[r2SCAN meta-GGA] TiHf4NbC6 [P3m1, no. 156], N-for-C substitution (site 1 of 6), on 1 of 24 sublattice sites (remark: doubtful): substitution energy = -2.24 eV